[DFT-r2SCAN] NdMnPO in P4/nmm, (102) slab, MnO termination above P, from the bulk band edges (remark: 4f levels left out): electron affinity = 3.0 eV
[DFT-r2SCAN] MgRh3Al2 in P4/mmm, (100) slab, half a layer of MgAl2 termination above 3 Rh: outward relaxation of surface Mg atoms relative to the slab center = 0.06 Å, outward relaxation of surface Al atoms relative to the slab center = -0.25 Å
[DFT-r2SCAN] Ba4Al3Ge5 in P-6m2, (10-14) slab, Al2Ge2 termination above 4 Ba: work function φ = 3.2 eV
[DFT-r2SCAN] ScNi2Si2 in I4/mmm, (103) slab, Ni termination above Si: surface energy σ = 1.6 J/m2